We ran rev-vdW-DF2 on a 4-atom Au cluster on α-cristobalite SiO2(101) with 4.9 F per nm² (unreacted with the surface) (remark: the same calculation in r2SCAN+rVV10 missed its lab check; the flat form isn't level) and found that its energy of the heaped or upright form less the flat-lying form is -0.05 eV.
We ran DD-PBE0 on HSE06 geometries on a fluorine-on-carbon substitution next to a silicon vacancy in 4H-SiC (4H polytype, charge 0, spin 1/2, on the hexagonal site of C and the quasi-cubic site of Si, about C1 symmetry, nucleus: Si with 4 C at 1.83 to 1.90 Å, 1.83 Å from the atom with the most spin, the 2nd highest in isotropic coupling's size of 3 such) (remark: the isotropic part lacks core polarization) and found that its isotropic HFCC of ²⁹Si is 25.2 MHz and its anisotropic part b of the silicon-29 hyperfine interaction (where A∥ = a + 2b) is 0.39 MHz.
We ran r2SCAN on an O atom (bonded to 1 In, 1 Ga and 1 Zn; 3.76 Å from the defect) at an O vacancy (charge +2; the missing O was bonded to 3 In and 1 Ga; nearest metals Ga at 2.1 Å, In at 2.4 Å, In at 2.4 Å, In at 2.6 Å and In at 3.1 Å) in low-density non-crystalline InGaZnO4 (mass density 5.53 g/cm³) (remark: not checked against measurements; a learned potential made the glass; without the cell's charged background, about 0.2 eV higher per unit of positive charge; with the core hole its sign may differ) and found that its initial-state ΔBE(O 1s) vs. the O mean in the defect-free film is 0.00 eV and its initial-state O 1s core-level shift (CLS) from the same atom's binding energy in the pristine structure is 0.42 eV.
We ran rev-vdW-DF2 on cyclo[C(C(C)(CH3))CHCHC(C)CHCH] adsorbed on Ru(10-11) and found that its q_ads (Bader) is -1.43 e, its work-function difference between the surface with and without the adsorbate, one adsorbate per 1.59 nm² is -0.62 eV and its largest harmonic frequency of the adsorbed species is 3064 1/cm.
When a C atom (in C2H6N; bonded to 3 H and N, and to La of the surface; C-N 1.45 Å, C-surface La 3.11 Å) of the adsorbed product of the step Hf(NMe2)4 → Hf(NMe2)3* + NMe2* on bare hexagonal La2O3(0001) (coverage 0.83 per nm²) is calculated with r2SCAN ΔSCF on r2SCAN+rVV10 geometries (remark: not checked against measurements; the product may have lower forms; a little less sure, as it converged slowly), the C 1s core-level shift with respect to C bound to 3 H and N in gas-phase Hf(NMe2)4 is -0.69 eV and the final-state (FS) term of the C 1s CLS vs. C coordinated by 3 H and N in a free TDMAH molecule is -1.32 eV.
When a tin-on-aluminum substitution in AlN (charge -1, no free-carrier scattering, 1e20 defects/cm³, averaged over directions) is calculated with r2SCAN + T-matrix and Boltzmann transport (remark: this method missed its lab check on dopants that give free carriers; the defect's scattering is probably a little low), the κ_lat at 300 K with the defect modeled as a pure force-constant perturbation is 127 W m⁻¹ K⁻¹.
We ran unimolecular rate theory on ωB97M-V//PBE0-D3(BJ) on gaseous PtF5 (10 Pa in 100 Pa of N2) (remark: this method missed its lab check on main-group rates; unsure, as CCSD(T) disagrees; spin-orbit coupling is treated only roughly) and found that its upper-limit log10 k_tot (k_tot in s⁻¹), single-step unimolecular dissociation, all channels, 100 °C is -2.6, its upper-limit log10 k_tot (k_tot in s⁻¹), single-step unimolecular dissociation, all channels, 200 °C is 0.5, its upper-limit log10 k_tot (k_tot in s⁻¹), single-step unimolecular dissociation, all channels, 300 °C is 2.4, its upper-limit log10 k_tot (k_tot in s⁻¹), single-step unimolecular dissociation, all channels, 400 °C is 3.6 and its lower bound on the temperature at which the total one-step unimolecular decomposition rate reaches 0.01 s⁻¹ is 115 °C.
We ran B2GP-PLYP-D3(BJ)//ωB97X-D3(BJ) on the gas-phase dissociative electron attachment e⁻ + InMeF(dmp) → InMeF⁻ + dmp (dmp: 3-dimethylaminopropyl) (remark: not checked against measurements) and found that its thermodynamic threshold (T = 0 K) is 1.48 eV.
We ran ωB97M-V/C-PCM//B3LYP-D4 on the aqueous cleavage of the Sb-O bond of Sb(OH)2-OSb(OH)2 (a cluster model of the native oxide of a III-V compound of Sb) by H3PO4 (3 further explicit waters, etchant at 1 mol/L, associative path) (remark: this method missed its lab check; the change with temperature is unreliable) and found that its per-bond log10 TST rate (rate in s⁻¹) for 1 M etchant at T = 80 °C is 5.0 and its per-bond log10 TST rate (rate in s⁻¹) for 1 M etchant at T = 160 °C is 4.2.
When the surface reaction RhCl(CO)2_ads → Rh(CO)2_ads + Cl_ads on Rh(111) with 6.0 × 10¹⁴ cm⁻² of preadsorbed NH (1.01 nm² cell) is calculated with harmonic transition-state theory on rev-vdW-DF2 (remark: this method missed its lab check on clean surfaces' barriers; the barrier may be too high, as the path starts above the reactants' lowest state; the saddle has no imaginary mode on a rigid slab; may be too fast, as any rise to the separated fragments isn't counted), the log10 of the probability of reaction per impinging gas molecule at 300 °C, provided the layer does not block it is 0.0.
We ran transition-state theory on optB88-vdW//r2SCAN+rVV10 (no better than guessing on published processes) on the initial uptake of TaCl5 after the inhibitor (dimethylamino)trimethylsilane (100 Pa; a full layer wherever it stays) on bare Cu(111) against SiOCH (modelled by methylated amorphous SiO2 with 2.8 Si-CH3 and 1.4 OH per nm²) (precursor at 10 Pa) (remark: r2SCAN+rVV10 missed its lab check on sticking probabilities; first steps on ideal surfaces, not a film's selectivity; one patch of a glass that a learned potential made; the limits are for a further step that takes 1 s or no time; the slab may have a lower form; this approach missed its lab check on selectivity) and found that its minimum log10 ratio of the uptake rate on Cu(111) to that on SiOCH at 250 °C is 10.1, its minimum log10 ratio of the uptake rate on Cu(111) to that on SiOCH at 400 °C is 5.2, its minimum log10 ratio of the uptake rate on Cu(111) to that on SiOCH at 550 °C is 2.0, its upper bound on log10 of the uptake-rate ratio, Cu(111) to SiOCH, at 250 °C is 14.9, its upper bound on log10 of the uptake-rate ratio, Cu(111) to SiOCH, at 400 °C is 12.5 and its upper bound on log10 of the uptake-rate ratio, Cu(111) to SiOCH, at 550 °C is 10.8.
We ran PBEsol on the band of the Hf-O stretch of O bonded to two Al and Hf (mixed with the skeletal bend at Al bonded to six O; Al-O stretch of O bonded to two Al and Hf; one mode per cell) at the reacting site before the step O-HfCl3* + H2O → O-HfCl2(OH)* + HCl (earlier: HfCl4 binds at O-H and loses Cl as HCl) on hydroxylated α-Al2O3(0001) with a bridging OH density of 15.3 nm⁻² (1.4 nm² cell) (remark: not checked against measurements) and found that its surface-normal component of the infrared intensity per cell is 110 km/mol.